formula & symmetry & case & theory & remark & result \\
\hline
the reaction Si2* → 2 Si* on Mo(110) & - & - & RPBE//rev-vdW-DF2 & the saddle is mainly another motion than the bond's breaking & activation energy from the adsorbed reactant 0.70 eV \\
(41-54) twin boundary in TaN with the WC structure & - & - & RPBE & not checked against measurements; a lower structure may exist; the cut leaves faces that lie above the crystal's plain ones & separation energy 2.96 J m⁻² \\
bare Cu(111) & - & surface Cu atom (bonded to 9 Cu, and to C of the adsorbate; 0.1 Å above the adsorbate-free surface's top heavy atom; one of 3 alike) beside intact adsorbed benzaldehyde, coverage 1.14 per nm² & r²SCAN+rVV10 & - & smallest bond length d(Cu–Cu) 2.49 Å; Cu-Cu bond length (max) 2.66 Å; Cu–C bond length to the adsorbate 2.22 Å \\
monoclinic Hf0.5Zr0.5O2 (P21/c) alloyed with Si at 6.25% of the metal sites & - & Hf15Zr15Si2O64 SQS supercell, one configuration, matched to the polar phase's (001) plane at -3% biaxial strain, own lowest-energy orientation & r²SCAN+rVV10 & not checked against measurements; the monoclinic phase is strongly distorted & ε_r^S (static, mean) 20.3; static permittivity normal to the film at fixed strain, with its long axis along the film's normal and its twofold axis in the film's plane 17.8; mean optical dielectric constant 4.65; lowest principal static κ at fixed strain 16.2; middle eigenvalue of the static dielectric tensor at fixed strain 18.9; highest principal static relative permittivity at constant strain 25.9 \\
intermediate minimum on the potential energy surface for the gas-phase ligand exchange ZrF4 + AlCl3 → ZrClF3 + AlCl2F & - & singlet state, old and new bonds both present & PW6B95-D3(BJ)//ωB97X-D3(BJ) & not checked against measurements & enthalpy change from the free reactants at 298 K -127.5 kJ/mol \\
Ga(CH3)3 + SiH(CH3)3 → GaH(CH3)2 + Si(CH3)4 (gas-phase ligand exchange) & - & - & PBE0-D3(BJ)//ωB97X-D3(BJ) & not checked against measurements & heat of reaction ΔH at 298 K -14.4 kJ/mol \\
unsupported 5-cation-layer (111) slab cleaved from ferroelectric o-ZrO2 (Pca21) & - & polar c axis, coverage of 3 NH3 per 46 Å² on each face & one-shot HSE06 on r²SCAN+rVV10 orbitals and geometries & not checked against measurements; sensitive to the arrangement of H; the k-mesh can miss a band edge & electron affinity of the P+ face measured from the bulk E_C -0.89 eV; depth of the bulk conduction band minimum below the vacuum level of the negative polar face 0.43 eV \\
PtAl2 & Fm-3m & (100) surface, outer planes as cut: Pt/Al2/Pt/Al2 at depths of 0.0/1.5/3.0/4.4 Å & RPBE//rev-vdW-DF2 & not checked against measurements & surface energy per unit area (at mid-range chemical potentials) 1.64 J m⁻² \\
the gas-phase dissociative electron attachment e⁻ + Te(iPr) → Te + iPr⁻ & - & - & PBE0-D3(BJ)//ωB97X-D3(BJ) & not checked against measurements; a structure keeps a stray imaginary mode & minimum energy thermochemically required for the reaction at 0 K 2.47 eV \\
second transition state in the aqueous cleavage of the Nb-N bond of NbO(OH)2-NHNbO(OH)2 (a cluster model of the oxidised surface of a nitride of Nb) by HF with H3O⁺ & - & 3 further explicit waters, etchant at 1 mol/L, its parts already together, a path on which the metal first binds the new group; at this point: Nb-N breaks & ωB97M-V/SMD//B3LYP-D4 & - & WBI(Nb–N_leaving) 0.04; partial charge on the central Nb from IAO population analysis 1.92 e; IAO-derived partial atomic charge on the N being displaced -0.91 e \\
(21-30)-plane 180° domain wall of wz-ZnSe & - & IDB* with kinks 2.5 u.c. apart, migration step = shift of the existing kinks & r²SCAN+rVV10 & this method missed its lab check & expansion normal to the domain wall 9 pm \\
CH2N adsorbed on the Al-terminated RuAl(100) surface & - & - & rev-vdW-DF2 & this method missed its lab check & reaction energy to form it from the gases CH4, NH3 and H2 1.14 eV \\
Ga dangling bond (backed by three N) with added F near the interface of SiO2 on the polar faces of Al0.25Ga0.75N & - & within Al0.25Ga0.75N at 0.5 Å from interface 1, formed by SiO2 and the metal-polar (0001) surface of Al0.25Ga0.75N & DFT-HSE06 & one site in one model; the passivant doesn't stay bonded at the defect; the defect moves or rebonds away from this site & total spin magnetization in charge state -1 1 μB; nearest-neighbor distance of the F atom, to Al, charge state -1 1.663 Å; Q(F) from IAO analysis, charge state -1 -0.57 e; highest Hirshfeld atomic spin density, on Ga, q = -1 0.52 μB \\
the gas-phase dissociative electron attachment e⁻ + Me2O → CH2OMe⁻ (rearranged) + H & - & parent molecule: dimethyl ether & CCSD(T)//ωB97X-D3(BJ) & not checked against measurements & minimum energy thermochemically required for the reaction at 0 K 2.26 eV \\
Ta2N & P-31m, #162 & Sn solute, rich limits from the elemental reference phases or the onset of spontaneous vacancy formation, neglecting secondary compound phases & RPBE on r²SCAN geometries & the same calculation in r2SCAN missed its lab check; this route is in doubt & equilibrium activation energy for diffusion by the Ta vacancy mechanism, relative to its most stable site (Ta-rich limit) 5.43 eV; Q (V_Ta mechanism, equilibrium, N-rich, from the most stable site) 4.26 eV \\
α-cristobalite SiO2(101) with a surface fluorine density of 4.9 nm⁻² & - & etch step (*O)3SiF + H(g) → (*O)2SiHF + *O• (H• breaking the Si-O back bond, from the Si side), 1.63 nm² supercell & HSE06-D3(BJ)//r²SCAN+rVV10 with a ωB97M-V cluster correction & not checked against measurements & binding energy of the reactant to the surface (negative if bound) 0.00 eV; ΔE (separated reactants → product) 1.90 eV \\
isolated Li atom on suspended defect-free single-layer h-BN, strained 2% biaxially in tension & - & at the transition state for crossing the sheet & r²SCAN+rVV10 & - & sheet deformation energy 4.02 eV \\
dissociation of adsorbed SiN(CH3)2 into adsorbed N(CH3)2 and an adsorbed Si atom on Si-terminated Mo3Si(110) & - & - & optB88-vdW//rev-vdW-DF2 & not checked against measurements & reaction energy relative to isolated adsorbed species, without coadsorbate interactions -0.08 eV \\
Ni2TaAl & Fm-3m, #225 & (110) single crystal, in-plane transport perpendicular to [1-10], fully diffuse surface scattering (p = 0) & RPBE + a Boltzmann size-effect model & not checked against measurements; its bulk resistivity comes from a calculation that missed its lab check; the lattice has imaginary phonons at 295 K in one or more functionals & resistivity at 295 K for a film thickness of 5 nm 70.5 uOhm cm; resistivity at 295 K for a film thickness of 10 nm 66.1 uOhm cm; resistivity at 295 K for a film thickness of 20 nm 64.0 uOhm cm \\
gas-phase EI fragmentation NbOCl + e⁻ → [NbO]⁺ + Cl + 2e⁻ & - & - & B2GP-PLYP-D3(BJ)//ωB97X-D3(BJ) & not checked against measurements & minimum energy thermochemically required for the reaction at 0 K 11.62 eV \\
AlN(10-10), with one NH2 on each top Al and one H on each top N & - & reaction N-H* + TiCl4 → N-TiCl3* + HCl (first ligand exchange), 0.93 nm² cell & ωB97M-V//r²SCAN+rVV10 & r2SCAN+rVV10 missed its lab check on barriers; other bonds change too & activation barrier from the adsorbed state 0.71 eV; E_TS relative to separated reactants -1.04 eV; E_b,rev referenced to the adsorbed products 1.28 eV; overall barrier height, largest energy difference between any state and a later, higher one, counting desorption 1.48 eV \\
SiGe (F-43m) with 6.25% of the Ge atoms replaced by Tl (1.5×10²¹ cm⁻³) & - & ordered alloy, periodic dopants in charge state q = 0, undoped lattice parameters from r2SCAN, w/o SOC & TASK on r²SCAN geometries & the same calculation in HSE06 missed its lab check & conductivity effective mass of the undoped host with the same number of holes in the rigid-band model 0.321 m₀; ħω_p (unscreened, undoped host in the RBA, equal hole density) 2.51 eV \\
the reaction 3 MoO2Br2(g) + 4 SiHCl3(g) + 4 H2(g) → MoSi2(s) + 2 MoOBr3(g) + 2 SiCl4(g) + 4 HCl(g) + 4 H2O(g) & - & - & RPBE//rev-vdW-DF2 & this method missed its lab check, putting depositions too far uphill & reaction energy (electronic) 2.46 eV; reaction free energy at 200 °C with each gas at 1 bar 2.27 eV; reaction free energy at 300 °C with each gas at 1 bar 2.09 eV; reaction free energy at 400 °C with each gas at 1 bar 1.93 eV \\
gaseous GeMe3⁺ & - & singlet, cation of: trimethylgermanium & ωB97X-D3(BJ) & - & vibrational zero-point energy 2.972 eV \\
amorphous Ga2O3 & - & Ga atom (neighbours O at 1.89, 1.89, 1.98 and 2.09 Å; H at 1.60 Å; nearest metal Ga at 2.85 Å; 1.6 Å from the defect) at an O vacancy holding one H (charge -1; as H on metal; the missing O was bonded to 3 Ga; nearest metals Ga at 1.7 Å, Ga at 1.8 Å, Ga at 2.5 Å, Ga at 3.0 Å and Ga at 3.7 Å) & LAK on r²SCAN geometries & such values missed their lab check; a learned potential made the glass; metals trap two of the electrons, and in HSE06 such forms are almost never as stable as charge +1 & ⁷¹Ga NMR quadrupolar coupling parameter C_Q -16.1 MHz; quadrupole asymmetry parameter η 0.71 \\
AsH3⁺ + CoCl2 + 2e⁻ fragmentation channel of gas-phase CoCl2(AsH3) under electron impact & - & - & CCSD(T)//ωB97X-D3(BJ) & not checked against measurements & minimum energy thermochemically required for the reaction at 0 K 10.21 eV \\
wurtzite ZnO & P6_3mc, #186 & interstitial Co & DFT-HSE06 & a lower state may be missing; less sure for a partly filled d or f shell; the host's gap may be too narrow; this method missed its lab check & trap level E_t − E_v (2+/+) 2.36 eV; trap depth E_c − E_t (2+/+) 0.19 eV \\
[Cu(C2H8N2)(H2O)]⁺ cation in water & - & distorted trigonal planar, singlet, ligand bound by 2 amine N; ligand, in any protonation state: ethylenediamine & ωB97M-V/SMD//B3LYP-D4 with no outer waters & - & HOMO eigenvalue -8.299 eV; ε_LUMO (orbital may be diffuse) 0.581 eV; implicit solvation energy -236.1 kJ/mol; electric dipole moment with respect to the center of mass 1.74 D \\
cleavage of the Mo–O bond by NH3 in water for the MoO2(OH)-OMoO2OH cluster model of MoO3 & - & extra explicit waters: 3, etchant: 1 M, path: new group binds to the metal first & PBE0-D3(BJ)/SMD//B3LYP-D4 & this method missed its lab check; the vibrations don't confirm a saddle; includes the metal's uptake of water; the metal may hold too few waters; forms with a further bridge, which can be much lower, were left out & Gibbs free energy of TS2 (Mo–O bond cleavage) relative to the separated reactants at 25 °C 6.8 kJ/mol \\
reaction IrCl(CO)3(g) + 1/2 Zn(C2H5)2(g) → Ir(s) + 1/2 ZnCl2(g) + 1/2 C2H4(g) + 1/2 C2H6(g) + 3 CO(g) & - & - & r²SCAN+rVV10//rev-vdW-DF2 & this method missed its lab check, putting depositions too far uphill & reaction energy (electronic) 1.26 eV; reaction free energy at 200 °C with each gas at 1 bar -0.82 eV; reaction free energy at 300 °C with each gas at 1 bar -1.21 eV; reaction free energy at 400 °C with each gas at 1 bar -1.60 eV \\
amorphous MoO3 surface bearing 4.1 OH groups per square nanometer, a model of the native oxide on Mo metal & - & H2 adsorbed, 1.46 nm² surface unit cell & transition-state theory on HSE06-D3(BJ)//r²SCAN+rVV10 & not checked against measurements; one patch of a glass that a learned potential made & common logarithm of k_des in s⁻¹ for the molecularly adsorbed species leaving intact at 150 °C 12.6; common logarithm of k_des in s⁻¹ for the molecularly adsorbed species leaving intact at 250 °C 12.7; common logarithm of k_des in s⁻¹ for the molecularly adsorbed species leaving intact at 350 °C 12.8; common logarithm of k_des in s⁻¹ for the molecularly adsorbed species leaving intact at 450 °C 12.9 \\
cubic SrTiO3 & Pm-3m, #221 & Sr-site In & DFT-r2SCAN & - & Bader charge on In for defect charge state q = +1 1.95 e; Bader charge on In for defect charge state q = -1 0.83 e \\